We ran r²SCAN on r²SCAN+rVV10 geometries on a C atom (bonded to 2 H and 2 C; one of 2 alike) of intact adsorbed (1,3-cyclohexadiene)(methylcyclopentadienyl)iridium on (111) surface of iridium with 25% of its fcc hollows occupied by oxygen in a 2×2 superstructure (coverage 0.98 per nm²) and found that its C Bader charge (ground state) is 0.01 e.
We ran PBEsol ΔSCF on r²SCAN+rVV10 geometries on a Cl atom (in AlCl2; bonded to Al) of reacted AlCl3 (split into AlCl2 (on Rh) and Cl (on Rh)) on pristine Rh(111) (coverage 1.01 per nm²) (remark: its lab check passed, but had no case like this; other products may be lower) and found that its Cl 2p3/2 BE (vs. EF, one-point calibration to experiment) is 198.42 eV.
When surface-bound SiI4 on silicon-terminated NiSi2(111) is calculated with r²SCAN+rVV10//rev-vdW-DF2 (remark: the same calculation in rev-vdW-DF2 missed its lab check on binding energies; an adsorbate has partly split), the harmonic Gibbs free energy of adsorption at 10 Pa and 200 °C is 0.49 eV, the harmonic Gibbs free energy of adsorption at 10 Pa and 300 °C is 0.74 eV and the harmonic Gibbs free energy of adsorption at 10 Pa and 400 °C is 0.98 eV.
When the reaction CH3NH* → CH2NH* + H* on Si/Ti-terminated Ti5Si3(0001) is calculated with harmonic transition-state theory on r²SCAN+rVV10//rev-vdW-DF2 (remark: the same calculation in rev-vdW-DF2 missed its lab check on barriers; run without spin, with rev-vdW-DF2's change with spin added; the program warned about an electronic state), the 200 °C forward rate constant, log10(k/s⁻¹) is 4.7, the 300 °C forward rate constant, log10(k/s⁻¹) is 6.1, the 400 °C forward rate constant, log10(k/s⁻¹) is 7.0 and the log10 of the reverse rate constant in s⁻¹ at 300 °C, per site at unit coverages is -3.1.